DFT (PBEsol) gives triclinic LiAgCdSiSe3Te (space group P1, triclinic) a directionally averaged hole effective mass (harmonic mean) of 0.821 mₑ, a VRH shear modulus G of 14.78 GPa, a VRH Young's modulus of 39.65 GPa, a frequency of the highest optical mode at Γ in the computed cell of 410.4 cm⁻¹, an energy of mixing ΔE_mix (reference states: Ag2CdSiSe3Te and Li2CdSiSe3Te, both in space group Cm) of -3.517 meV/atom and a VRH Poisson's ratio of 0.342.

WC predicts that rhombohedral NiCN2 (space group R-3m, rhombohedral) (remark: doubtful: it includes the strain energy of another functional's geometry) has a heat of formation of 0.2 eV per atom.

r2SCAN meta-GGA gives BAl3Sb4 (space group R3m) a calculated density of 4.496 g cm⁻³, a mean nearest-neighbor separation of 2.527 angstrom, a cell parameter a of 4.212 angstrom, a lattice parameter c of 41.74 angstrom and an average B-site bond length (4 nearest neighbors) of 2.469 angstrom.

rVV10 gives rhombohedral PbMgSe2 (space group R3m, rhombohedral) a Θ_D (elastic) of 155.4 K.

PET-OMat-S (machine-learned potential) gives rhombohedral SrCuZnGa (space group R3m, rhombohedral) a heat of formation of -0.3 eV per atom.

DFT-LDA gives rhombohedral graphite (C) (+1.12% shear, axes [1-100] and [11-20]) a lowest optical-branch frequency at the BZ center (negative for an imaginary mode) of 881.3 cm⁻¹.

DFT (PBEsol) gives hexagonal TiVC2 (space group P-6m2, hexagonal) (remark: without LO-TO splitting) a highest-frequency Γ mode without LO–TO splitting of 748 cm⁻¹.

r2SCAN meta-GGA predicts that monoclinic TaW2Ru (space group Pm, monoclinic) has an average Ru-site bond length (8 nearest neighbors) of 2.744 angstrom.

DFT (PBEsol) gives tetragonal BaGa2Te4 (space group P4/nbm, tetragonal) an average volume per atom of 34 Å^3/atom.

HSE06 hybrid DFT gives Rb2MgSiSe4 (space group I-42m) (remark: without LO-TO splitting) a highest-frequency Γ mode without LO–TO splitting of 427 cm⁻¹.

PET-OMat-S+D3(BJ) (machine-learned potential) predicts that monoclinic CaFeOS (space group P2_1, monoclinic) (biaxial ε_∥ = -1.2%, (100) plane) has a frequency of the highest optical mode at Γ in the computed cell of 553.2 cm⁻¹, an E_strained − E_unstrained of 2.084 meV/atom and a half-trace of the in-plane stress tensor (compression negative) of -1.617 GPa.

DFT-LDA gives trigonal HfMoS3Te (space group P3m1, trigonal) (biaxial ε_∥ = +1.6%, (0001) plane) an average volume per atom of 21 Å^3/atom.

DFT-LDA gives rhombohedral HgGa4P4Se (space group R3m, rhombohedral) (remark: doubtful: it includes the strain energy of another functional's geometry) a heat of formation of -0.4 eV per atom.

r2SCAN meta-GGA gives monoclinic NbSi3C3Sn (space group Pm, monoclinic) a N(E) within ~0.2 eV of E_F of 0.316 states/eV per atom.

PBEsol+D3(BJ) gives tetragonal BeZn4Se5 (space group I-4, tetragonal) a computed bandgap of 1.7 eV.

r²SCAN+SOC gives Mo2CSi (space group Pmn21) a heat of formation of -0.1 eV per atom.

HSE06 hybrid DFT predicts that orthorhombic Nb2MnVPt4 (space group Cmmm, orthorhombic) has a lowest optical-branch frequency at the BZ center (negative for an imaginary mode) of 94.51 cm⁻¹.

HSEsol gives tetragonal TiZn2Si (space group P4/mmm, tetragonal) (+2% biaxial strain parallel to (001), zero out-of-plane strain) a lowest optical-branch frequency at the BZ center (negative for an imaginary mode) of 153.4 cm⁻¹.

PBEsol0 gives monoclinic InAlGa3PAs4 (space group Cm, monoclinic) an energy of mixing ΔE_mix (reference states: InAl4PAs4 and InGa4PAs4, both in space group Cm) of -2.001 meV/atom.

TASK gives HfPtZn (space group P-62m) a N(E) within ~0.4 eV of E_F of 0.507 states/eV per atom.

GAM gives tetragonal Pt8Ni2ZnHg (space group I4/mmm, tetragonal) a heat of formation of -0.1 eV per atom.

SevenNet-l3i5 (machine-learned potential) predicts that tetragonal TiCo2Pt (space group P4/mmm, tetragonal) (biaxial ε_∥ = -2.25%, (001) plane) has an E_strained − E_unstrained of 11.75 meV/atom and a half-trace of the in-plane stress tensor (compression negative) of -6.878 GPa.

vdW-DF gives tetragonal Mg3CuAg2 (space group P4/mmm, tetragonal) (lattice fixed to that of Mg3AuAg2) a N(E) within ~0.2 eV of E_F of 0.318 states/eV per atom.

M06 predicts that trigonal Sr2CaO3 (space group P-3m1, trigonal) (biaxial ε_∥ = +0.5%, (0001) plane) has a computed bandgap of 5.6 eV.

DFT (PBEsol) predicts that BeZnTeSe (space group Cc) has an orientationally averaged electronic relative permittivity ε_r,∞ of 7.625 and a directionally averaged long-wavelength refractive index of 2.761.

OFR2 predicts that orthorhombic Al2Ge2Se3S (space group Fmm2, orthorhombic) has a heat of formation of -0.5 eV per atom.

DFT-LDA predicts that rhombohedral TiNb3Ru (space group R3m, rhombohedral) has a computed bandgap of 0.0 eV.

r2SCAN meta-GGA gives tetragonal W5Mo4 (space group I4/mmm, tetragonal) an average volume per atom of 16 Å^3/atom.

rVV10 gives trigonal AlGa3Se4F4 (space group P3m1, trigonal) an average volume per atom of 22 Å^3/atom.

r2SCAN meta-GGA predicts that Ti3NiPd2Ge3 (space group Amm2) (+3% uniaxial strain along [100]) has a N(E) within ~0.2 eV of E_F of 0.543 states/eV per atom, an E_strained − E_unstrained of 6.117 meV/atom and a σ (uniaxial, tension positive) of 4.443 GPa.

HSE06+D3(BJ) gives trigonal NbW3S2Se6 (space group P3m1, trigonal) a computed bandgap of 0.0 eV.

r²SCAN-L gives hexagonal NbS (space group P-6m2, hexagonal) a heat of formation of -1.0 eV per atom.